Simulation summary

DFT-LDA gives B8P6SbAs (Amm2) (remark: doubtful: it includes the strain energy of another functional's geometry) an excess enthalpy over a mechanical mixture of I-42m B4P3As and I-42m B4P3Sb of 6.749 meV per atom.